PBEsol run on monoclinic ordered NbAs0.5P0.5 (#7), (010) face, 9.6 Å thick layer finished: surface energy = 2.19 J/m²